## PtO2 [Pa-3]
r²SCAN results
unit cell dimension a: 4.933 Å
theoretical density: 12.57 g cm⁻³
mean distance to the closest neighbouring atom: 2.016 Å
experiment: PtO2 (P-3m1): density 10.2 g/cm³